At the DFT (LDA) level, ZrMoCN (P3m1) shows a calculated VBM–CBM gap of 0.00 eV.

Experimentally, Si0.5Ge0.5 (alloy, amorphous) has an optical gap of 1.45 eV (film, hydrogenated a-Si,Ge:H, about 50 at.% Ge, glow discharge, Tauc plot). According to DFT-PBE, a (001)-oriented surface of ordered Si0.5Ge0.5 (C2/m) (H-terminated 20.1 Å slab) has a calculated VBM–CBM gap of 0.75 eV.